Q: What does r2SCAN give for Cs2MoOF5 (I4mm)?
A: The mean electron mass is 5.57 m_e.